When the Sb(C) defect in Si2CN4 [No. 41] is calculated with r²SCAN with HSE06 band edges (remark: the carriers may be the host's own; a charge may not be stable; the host's gap may be too narrow; this method missed its lab check), the transition level above valence band (-1/-2) is 4.96 eV and the transition level below conduction band (-1/-2) is 0.82 eV.

We ran DD-r²SCAN on As on Si's site next to S on Si's site in diamond cubic Si [Fd-3m] (in its lowest form at each charge) and found that its transition level above valence band (+1/0) is 0.96 eV, its pressure coefficient of the transition level's height above the valence band (+1/0) is -8 meV/GPa and its pressure coefficient of the transition level's depth below the conduction band (+1/0) is -9 meV/GPa.

We ran HSE06 on the As(i) defect in MgZn7Se8 [No. 216] (ordered alloy) (remark: a lower state may be missing; the guest may have taken a host atom's site; the host's gap may be too narrow; this method missed its lab check) and found that its transition level above valence band (+3/+1) is 0.49 eV and its transition level below conduction band (+3/+1) is 2.01 eV.

When an intralayer Fe interstitial in free-standing monolayer InSe is calculated with r²SCAN+rVV10 (remark: the same atoms are lower as another defect; its charges may be different centres; such values missed their lab check), the transition level above valence band (+1/0) is 1.05 eV, the transition level below conduction band (+1/0) is 1.02 eV and the transition level relative to the vacuum level (+1/0) is -5.22 eV.

When the Mg(Si)-Si(N) associate in beta-Si3N4 (3-coordinate N site, mean N–Si bond length 1.73 Å, spin-only moments 1 μB (charge 0) and 0 μB (charge -1), charge 0 in a higher-lying local minimum) is calculated with HISS (remark: it has rearranged away from the named sites; this method missed its lab check), the transition level above valence band (0/-1) is 3.97 eV and the transition level below conduction band (0/-1) is 2.65 eV.

When Ge on Mg's site in MgZnSe2 [P-4m2] (an ordered alloy) is calculated with DD-RSH-CAM (remark: a charge may not be stable), the transition level above valence band (+2/+1) is 1.93 eV, the transition level below conduction band (+2/+1) is 1.82 eV, the transition level above valence band (+1/0) is 2.11 eV and the transition level below conduction band (+1/0) is 1.64 eV.

We ran r²SCAN with HSE06 band edges + a polaron self-interaction correction on the B(O) defect in B-Ta2O5 (occupying 8f with 2 Ta neighbours at an average 1.92 Å) (remark: the host's gap is unsure) and found that its transition level above valence band (+3/0) is 4.00 eV and its transition level below conduction band (+3/0) is 0.74 eV.

When the Au(Al) defect in α-Al2O3 [No. 167] (net spin moment: 1 μB for charge +1, 2 μB for charge 0) is calculated with HSE06, the transition level above valence band (+1/0) is 2.49 eV and the transition level below conduction band (+1/0) is 5.62 eV.

When the C(O)-W(Hf) associate in HfZrO4 [No. 7] (chemically ordered alloy, most stable configuration at every charge state) is calculated with HSE06 (remark: its two charges lie on unlike sites or axes; not checked against measurements), the transition level above valence band (0/-1) is 4.18 eV, the pressure coefficient of the transition level's height above the valence band (0/-1) is 27 meV/GPa and the pressure coefficient of the transition level's depth below the conduction band (0/-1) is -16 meV/GPa.

When the Pd(i) defect in rhombohedral LaAlO3 [No. 167] is calculated with G0W0 from r²SCAN + r²SCAN relaxation energies (remark: a lower state may be missing; less sure for a partly filled d or f shell; r2SCAN misplaces the host's 4f levels; the host's gap may be too narrow; not converged with the cell's size; not checked against measurements), the transition level above valence band (+2/+1) is 2.77 eV and the transition level above valence band (+1/0) is 3.70 eV.

When the In(P) defect in zincblende InP (net spin moment: 2 μB for charge +2, 3 μB for charge +1) is calculated with r2SCAN (remark: the spin is unsure; this method missed its lab check), the transition level above valence band (+2/+1) is 0.00 eV and the transition level below conduction band (+2/+1) is 1.03 eV.

We ran HISS on the Cu(Ti) defect in anatase TiO2 [No. 141] (net spin moment: 5 μB for charge +2, 4 μB for charge +1) (remark: the same atoms are lower as another defect; the host itself traps this carrier about as well; this method missed its lab check) and found that its transition level above valence band (+2/+1) is 1.22 eV and its transition level below conduction band (+2/+1) is 3.24 eV.

We ran G0W0 from r²SCAN + r²SCAN relaxation energies on the Pt(Al) defect in GaAl3P4 [No. 215] (ordered alloy) (remark: spin-orbit coupling matters here, and is left out; less sure for a partly filled d or f shell; not converged with the cell's size; not checked against measurements) and found that its transition level above valence band (+1/0) is 0.77 eV.

We ran r²SCAN with HSE06 band edges on the Ta(i) defect in InAlP2 [No. 115] (remark: a lower state may be missing; spin-orbit coupling matters here, and is left out; less sure for a partly filled d or f shell; an unsure finite-size correction) and found that its transition level above valence band (+4/+2) is 0.34 eV and its transition level below conduction band (+4/+2) is 1.93 eV.

When the Tc(Sn) defect in rutile SnO2 [No. 136] (net spin moment: 1 μB for charge +2, 2 μB for charge +1) is calculated with HSE06, the transition level above valence band (+2/+1) is 0.85 eV and the transition level below conduction band (+2/+1) is 2.01 eV.

When interstitial Pt in ZnTe [F-43m] is calculated with DD-RSH-CAM (remark: a lower state may be missing; spin-orbit coupling matters here, and is left out; a charge may not be stable; less sure for a partly filled d or f shell; this method missed its lab check), the transition level above valence band (+2/+1) is 0.01 eV, the transition level below conduction band (+2/+1) is 2.80 eV, the transition level above valence band (+1/0) is 0.34 eV, the transition level below conduction band (+1/0) is 2.47 eV, the transition level above valence band (0/-2) is 2.68 eV and the transition level below conduction band (0/-2) is 0.13 eV.

When the Rh(In) defect in wurtzite InN is calculated with HSE06 + a hydrogenic model with r²SCAN's band mass (remark: an unsure finite-size correction; less sure for a partly filled d or f shell; this method missed its lab check), the transition level above valence band (+2/+1) is 0.66 eV, the transition level below conduction band (+2/+1) is 0.02 eV, the transition level above valence band (+1/0) is 0.68 eV and the transition level below conduction band (+1/0) is 0.00 eV.

When interstitial Cd in amorphous Si3N4 (energetically preferred site of each cell, arithmetic mean over cells) is calculated with r2SCAN (remark: not checked against measurements; a learned potential made the glass; the guest binds to a flaw of the glass in some cells), the transition level above valence band (+2/0) is 1.29 eV.

When the Sn(Ga)-V(As) associate in zincblende GaAs (most stable geometry for each charge state) is calculated with HSE06, the transition level above valence band (+2/0) is 0.66 eV, the pressure coefficient of the transition level's height above the valence band (+2/0) is -58 meV/GPa and the pressure coefficient of the transition level's depth below the conduction band (+2/0) is 175 meV/GPa.

When the In(Hf)-In(Hf) associate in monoclinic HfO2 [No. 14] (most stable geometry for each charge state) is calculated with DD-r²SCAN (remark: the pair may not be bound; its two charges lie on unlike sites or axes; not checked against measurements), the transition level above valence band (0/-2) is 1.65 eV, the pressure coefficient of the transition level's height above the valence band (0/-2) is 8 meV/GPa and the pressure coefficient of the transition level's depth below the conduction band (0/-2) is 0 meV/GPa.

When the F(S) defect in B1 PbS is calculated with HSE06 + a hydrogenic model with r²SCAN's band mass (remark: spin-orbit coupling matters here, and is left out; this method missed its lab check), the transition level above valence band (+1/0) is 0.80 eV and the transition level below conduction band (+1/0) is 0.00 eV.

When an adatom of N on free-standing monolayer WSi2N4 is calculated with dielectric-dependent range-separated hybrid r²SCAN (remark: such values missed their lab check), the transition level above valence band (+1/0) is 0.16 eV, the transition level below conduction band (+1/0) is 3.10 eV, the transition level relative to the vacuum level (+1/0) is -5.63 eV, the transition level above valence band (0/-1) is 1.22 eV, the transition level below conduction band (0/-1) is 2.04 eV and the transition level relative to the vacuum level (0/-1) is -4.57 eV.

When the Se(S) defect in hawleyite (CdS) is calculated with DD-RSH-CAM (remark: a charge may not be stable), the transition level above valence band (+2/0) is 0.16 eV and the transition level below conduction band (+2/0) is 2.52 eV.

When P on Si's site next to P on Si's site in alpha-quartz SiO2 [P3221] (net spin 1 μB at charge +1 and 0 μB at charge 0) is calculated with r2SCAN (remark: one charge is never the lowest (negative U); this method missed its lab check), the transition level above valence band (+1/0) is 2.87 eV and the transition level below conduction band (+1/0) is 3.74 eV.

We ran DD-RSH-CAM on the Co(Al) defect in Al2SbAs [No. 115] (ordered alloy) (remark: spin-orbit coupling matters here, and is left out; may be too deep; less sure for a partly filled d or f shell; this method missed its lab check) and found that its transition level above valence band (0/-1) is 0.32 eV and its transition level below conduction band (0/-1) is 1.11 eV.

When interstitial Ir in amorphous GeO2 (energetically preferred site of each cell, arithmetic mean over cells) is calculated with PBEsol on r²SCAN geometries (remark: not checked against measurements; a learned potential made the glass), the transition level above valence band (+3/+2) is 0.33 eV, the transition level above valence band (+2/+1) is 0.83 eV, the transition level above valence band (+1/0) is 1.96 eV and the transition level above valence band (0/-1) is 2.46 eV.

When the N(i) defect in rhombohedral BaTiO3 is calculated with G0W0 from r²SCAN + r²SCAN relaxation energies (remark: a lower state may be missing; the host's gap is unsure; not converged with the cell's size; not checked against measurements), the transition level above valence band (+3/+2) is 1.15 eV and the transition level above valence band (0/-1) is 2.62 eV.

We ran HSE06 on interstitial Ar in rhombohedral YOF [R-3m] (remark: a lower state may be missing; the carriers may be the host's own; a charge may not be stable; the host's gap may be too narrow; this method missed its lab check) and found that its transition level above valence band (+1/0) is 0.56 eV, its transition level below conduction band (+1/0) is 6.07 eV, its transition level above valence band (0/-2) is 6.46 eV and its transition level below conduction band (0/-2) is 0.18 eV.

We ran HISS on Ga on Ge's site in rutile GeO2 [P42/mnm] (net spin 1 μB at charge 0 and 0 μB at charge -1) (remark: this method missed its lab check) and found that its transition level above valence band (0/-1) is 0.86 eV and its transition level below conduction band (0/-1) is 4.18 eV.

We ran DD-RSH-CAM on interstitial Mn in GaAl7N8 [Cm] (an ordered alloy) (remark: a lower state may be missing; less sure for a partly filled d or f shell; this method missed its lab check) and found that its transition level above valence band (+3/+2) is 0.48 eV, its transition level below conduction band (+3/+2) is 5.51 eV, its transition level above valence band (+2/+1) is 4.37 eV, its transition level below conduction band (+2/+1) is 1.61 eV, its transition level above valence band (+1/0) is 4.94 eV and its transition level below conduction band (+1/0) is 1.04 eV.

When interstitial Pd in MgAl2O4 spinel [Fd-3m] is calculated with r²SCAN with HSE06 band edges (remark: a lower state may be missing; the guest may have taken a host atom's site; less sure for a partly filled d or f shell; an unsure finite-size correction; the host's gap may be too narrow), the transition level above valence band (+4/+3) is 1.31 eV and the transition level below conduction band (+4/+3) is 5.87 eV.

When the Mg(Si)-Ti(Si) associate in 4H-SiC (both on k sites of Si, spin moment 1 μB in charge state -1 and 0 μB in charge state -2) is calculated with DD-r²SCAN, the transition level above valence band (-1/-2) is 1.27 eV and the transition level below conduction band (-1/-2) is 2.24 eV.